Calculated properties

Compound & Case & Theory & Remark & Result \\
\hline
acetylacetone (enol) adsorbed on Si(111), with one F on each top Si atom & coverage 0.87 per nm², intact & ωB97M-V//r2SCAN+rVV10 & not checked against measurements; an idealized termination & adsorption energy, negative when adsorption is favourable -0.39 eV \\
MoO2I2 adsorbed on Mo/Si-terminated tetragonal MoSi2(110) & - & optB88-vdW//rev-vdW-DF2 & the same calculation in rev-vdW-DF2 missed its lab check & surface binding energy of the adsorbate, E$_b$ (negative if bound) -4.42 eV; formation energy referenced to solid Mo and gas-phase HI, H$_2$O and H$_2$ -5.33 eV \\
SiH$_2$Cl$_2$ adsorbate on a bare β-Si$_3$N$_4$(10$\bar{1}$0) slab & coverage 0.76 per nm², intact & r2SCAN+rVV10 & not checked against measurements; at best metastable, as a reacted form is lower in r2SCAN+rVV10 & adsorption energy, negative when adsorption is favourable -1.03 eV \\
SiMe3(NMe2) adsorbed on 4H-SiC(000-1), with one H on each top C atom & coverage 1.02 per nm², intact & HSE06-D3//r2SCAN+rVV10 & not checked against measurements & adsorption energy, negative when adsorption is favourable -0.66 eV \\
Si2Cl6 adsorbed on Si-terminated NiSi2(111) precovered with 5.2 CO per nm² & 1.15 nm² cell & r2SCAN+rVV10//rev-vdW-DF2 & the same calculation in rev-vdW-DF2 missed its lab check on clean surfaces & surface binding energy of the adsorbate, E$_b$ (negative if bound) -0.66 eV; weakening of adsorption relative to the clean surface (positive if weaker) -0.15 eV \\
atomic N adsorbed on AlN(10-10), with one F on each top Al and one H on each top N & coverage 1.08 per nm² & rev-vdW-DF2//r2SCAN+rVV10 & not checked against measurements; a bond of the surface opens & adsorption energy, negative when adsorption is favourable -2.22 eV; adsorption energy relative to ½ N$_2$ 2.93 eV \\
pyridine adsorbed on bare amorphous HfO2 & coverage 0.84 per nm², intact & RPBE-D3//r2SCAN+rVV10 & not checked against measurements; one small patch, and a learned potential made the glass & adsorption energy, negative when adsorption is favourable -1.58 eV \\
Sc(acac)3 adsorbed on Al/Sc-terminated Al3Sc(111) precovered with 3.4 C2H5 per nm² & 2.03 nm² cell, acac: acetylacetonate & optB88-vdW//rev-vdW-DF2 & the same calculation in rev-vdW-DF2 missed its lab check on clean surfaces; the layer rearranges into a higher form than its reference, and a lower one may exist & surface binding energy of the adsorbate, E$_b$ (negative if bound) -1.90 eV; weakening of adsorption relative to the clean surface (positive if weaker) 1.24 eV \\
MeOH adsorbed on α-cristobalite SiO2(101) with 4.9 Cl per nm² & coverage 0.61 per nm², intact & HSE06-D3//r2SCAN+rVV10 & not checked against measurements & adsorption energy, negative when adsorption is favourable -0.33 eV \\
SiH$_2$Cl$_2$ on hydroxylated α-Al$_2$O$_3$(1$\bar{1}$02) (4.1 terminal OH, 4.1 bridging OH per nm²) & coverage 0.82 per nm², intact & HSE06-D3//r2SCAN+rVV10 & not checked against measurements; at best metastable, as a reacted form is lower in r2SCAN+rVV10 & adsorption energy, negative when adsorption is favourable -1.77 eV \\
SiHCl3 adsorbed on Si-terminated C54-TiSi2(111) precovered with 3.9 (Cp) per nm² & 1.82 nm² cell & RPBE//rev-vdW-DF2 & the same calculation in rev-vdW-DF2 missed its lab check on clean surfaces; the layer has a lower arrangement that the search missed & surface binding energy of the adsorbate, E$_b$ (negative if bound) 0.27 eV \\
SiH$_2$Cl$_2$ adsorbed on Cu(100) with 0.5 ML Cl in fourfold hollow sites, c(2×2) & coverage 0.99 per nm², intact & r2SCAN+rVV10 & not checked against measurements & adsorption energy, negative when adsorption is favourable -0.32 eV \\
Rh(Me-amd)(CO)2 adsorbed on Rh(111) precovered with 11.4 Al per nm² & 1.57 nm² cell, Me-amd: N,N'-dimethylacetamidinate & rev-vdW-DF2 & this method missed its lab check on clean surfaces; the surface itself rearranges; the layer rearranges into a higher form than its reference, and a lower one may exist; an adsorbed state may be short-lived; it may split as it lands; the layer has a lower arrangement that the search missed; the search may have missed a lower arrangement of the layer & surface binding energy of the adsorbate, E$_b$ (negative if bound) -3.67 eV \\
CH$_4$ on fluorinated tetragonal (anatase) TiO$_2$(001) with terminal F at 4.7 nm⁻² & coverage 0.78 per nm², intact & RPBE-D3//r2SCAN+rVV10 & not checked against measurements; the real surface's reconstruction is left out & adsorption energy, negative when adsorption is favourable -0.21 eV \\
SiMe4 adsorbed on bare rutile SnO2(110) & coverage 0.78 per nm², intact & ωB97M-V//r2SCAN+rVV10 & not checked against measurements; depends on the slab's thickness & adsorption energy, negative when adsorption is favourable -1.24 eV \\
EtSH adsorbed on fluorinated bixbyite In2O3(111), with 10.1 F per nm² & coverage 0.56 per nm², intact & r2SCAN+rVV10 & not checked against measurements; one of several forms of this termination & adsorption energy, negative when adsorption is favourable -1.34 eV \\